Calculated properties

monoclinic tungsten(VI) oxide [P2₁/c, monoclinic], V_O× center (site 2 of 6), 32-atom supercell by LAK (remark: doubtful: the moment doesn't fit the electron count, so bands are partly filled on this k-mesh) -> net spin moment of the cell 0.889 μB, largest spin moment on one atom 0.541 μB
O3-type sodium chromium disulfide [R3̄m, rhombohedral], P_S center, 1 of 14 replaced by PBE+U -> net spin moment of the cell 20 μB, largest spin moment on one atom 3.215 μB
ordered Mg₀.₅Zn₀.₅O [P4̄m2, tetragonal], V_Zn× center, 32-atom supercell by optB88-vdW -> net spin moment of the cell 2 μB, largest spin moment on one atom 0.324 μB
GaAl2N3 [Immm], neutral N vacancy (site 2 of 2), 30-atom cell by revPBE -> net spin moment of the cell 0.918 μB, largest spin moment on one atom 0.170 μB
Bi1 Sb3 Te6 [Cm, monoclinic], Ti_Sb center (site 2 of 3), 1 of 9 replaced by DFT (r2SCAN) -> net spin moment of the cell 1 μB, largest spin moment on one atom 0.941 μB
LaTa3O9 [C2/m], N substituting for O (site 2 of 7), 1 in 18 by vdW-DF2 -> net spin moment of the cell 1 μB, largest spin moment on one atom 0.718 μB
cubic STO, Ti_Sr× center, 40-atom supercell by DFT (r2SCAN) -> net spin moment of the cell 2.001 μB, largest spin moment on one atom 1.686 μB
O8 Ti3 V1 [Cmmm, orthorhombic], Vac_Ti× center (site 1 of 2), 24-atom supercell by DFT (PBEsol) -> net spin moment of the cell 1.146 μB, largest spin moment on one atom 0.213 μB
As1 Ga1 In1 P1 [R3m, rhombohedral], In_As× center, biaxial ε∥ = -0.75%, (0001) plane in the ordered lattice's basis, cell size 28 atoms by PBE+D3(BJ) (remark: doubtful) -> net spin moment of the cell 0.270 μB, largest spin moment on one atom 0.060 μB
Ba2 O6 Sn1 Ti1 [Fm3̄m, cubic], In_Sn center, 1 of 4 replaced by DFT (PBEsol) (remark: doubtful) -> net spin moment of the cell 0.000 μB, largest spin moment on one atom 0.000 μB
Al2 As4 In3 N1 [Cm, monoclinic], Pb_Al center (site 2 of 2), 1 of 6 replaced by DFT (LDA) (remark: doubtful) -> net spin moment of the cell 0.272 μB, largest spin moment on one atom 0.017 μB
Au1 O2 Rb3 [R3̄c, rhombohedral], V_Rb× center, 24-atom supercell by PBEsol+D3(BJ) -> net spin moment of the cell 1 μB, largest spin moment on one atom 0.103 μB
Pt1 S5 Se1 Sn2 [P3m1, trigonal], Fe_Pt center, 1 of 4 replaced by rev-vdW-DF2 (remark: doubtful) -> net spin moment of the cell 2 μB
Ba2 O6 Sr1 W1 [R3̄, rhombohedral], W_Ba× center, 30-atom supercell by DFT (r2SCAN) -> net spin moment of the cell 2 μB, largest spin moment on one atom 1.479 μB
monoclinic GaAlO₃, Cl_O center (next to 3 Al and 1 Ga), 16.7% Cl doping by vdW-DF-C09 (remark: doubtful: the k-mesh, or the interpolation on it, may be too coarse) -> net spin moment of the cell 0.110 μB, largest spin moment on one atom 0.071 μB
wurtzite aluminum arsenide [P6₃mc, hexagonal], Cuᵢ× center, 36-atom supercell by DFT (PBEsol) (remark: doubtful) -> net spin moment of the cell 0.500 μB, largest spin moment on one atom 0.057 μB
ordered Cd₀.₅Hg₀.₅S [Cm, monoclinic], Mn_Cd center, 12.5% Mn-doped, under +0.8% (101̄0) epitaxial strain by DFT (PBE) -> net spin moment of the cell 4.999 μB, largest spin moment on one atom 4.649 μB
rutile titanium dioxide, V_O× center, (001)-oriented, in-plane biaxial strain of -1%, supercell size 48 atoms by DFT (PBEsol) (remark: doubtful: the moment doesn't fit the electron count, so bands are partly filled on this k-mesh) -> net spin moment of the cell 1.317 μB, largest spin moment on one atom 0.180 μB
Cs2LiInCl4 [P4mm], Te substituting for Cl (next to 1 Li), 1 in 16 by DFT (PBE) -> net spin moment of the cell 1.004 μB, largest spin moment on one atom 0.426 μB
ordered CdS₀.₆Se₀.₄ [R3m, rhombohedral], V_Cd× center (site 2 of 5), 30-atom supercell by DFT (LDA) (remark: doubtful: the moment doesn't fit the electron count, so bands are partly filled on this k-mesh) -> net spin moment of the cell 0.623 μB, largest spin moment on one atom 0.068 μB
Mg1 O6 Zn5 [P3m1, trigonal], Ag_Zn center (site 2 of 5), 1 of 15 replaced by DFT (LDA) (remark: doubtful) -> net spin moment of the cell 0.335 μB, largest spin moment on one atom 0.103 μB
HfSiC2 [P3m1], Al substituting for Si (site 3 of 3), 1 in 9 by MS2 (remark: doubtful: the moment doesn't fit the electron count, so bands are partly filled on this k-mesh) -> net spin moment of the cell 0.763 μB, largest spin moment on one atom 0.069 μB
Sr2GaSbO6 [P4/mbm], neutral Ga vacancy, 40-atom cell by DFT (r2SCAN) (remark: doubtful) -> net spin moment of the cell 3 μB
ordered ZnS₀.₅Se₀.₅ [R3m, rhombohedral], Sb_S center, 1 of 7 replaced by DFT (PBEsol) -> net spin moment of the cell 0.986 μB, largest spin moment on one atom 0.200 μB
Fe1 H4 Mn1 O4 [P2/m, monoclinic], Al_Mn center, 1 of 4 replaced by r2SCAN+rVV10 (remark: not the ground state) -> net spin moment of the cell 30.07 μB, largest spin moment on one atom 4.254 μB
Cd1 Hg1 Se1 Te1 [R3m, rhombohedral], Sb_Se center, 1 of 7 replaced by DFT (PBE) (remark: doubtful) -> net spin moment of the cell 0.239 μB, largest spin moment on one atom 0.031 μB
LiScS2 [P3m1], neutral S vacancy (site 1 of 6), 36-atom cell by PBE+D3(BJ) (remark: doubtful: the moment doesn't fit the electron count, so bands are partly filled on this k-mesh) -> net spin moment of the cell 1.378 μB, largest spin moment on one atom 0.325 μB
defect chalcopyrite ZnGa2S4 [I-4], Sb substituting for Zn, 1 in 5 by DFT (LDA) -> net spin moment of the cell 1 μB, largest spin moment on one atom 0.208 μB
Ag1 Cl2 Na1 [P3m1, trigonal], Cd_Na center (site 2 of 3), 11.1% Cd doping by DFT (r2SCAN) (remark: doubtful) -> net spin moment of the cell 1 μB
ordered Zr₀.₂₅Ti₀.₇₅O₂ [C222, orthorhombic], V_Ti× center (site 2 of 2), 36-atom supercell by DFT (PBEsol) -> net spin moment of the cell 4.001 μB, largest spin moment on one atom 0.772 μB
Al2 Cd1 O3 S1 [R3̄m, rhombohedral], Ag_Cd center, 1 of 4 replaced by DFT (LDA) (remark: doubtful) -> net spin moment of the cell 0.059 μB, largest spin moment on one atom 0.014 μB
LiAlS2 [R3m], Mg substituting for Al, 1 in 7 by PW91 (remark: doubtful: the moment doesn't fit the electron count, so bands are partly filled on this k-mesh) -> net spin moment of the cell 0.590 μB, largest spin moment on one atom 0.109 μB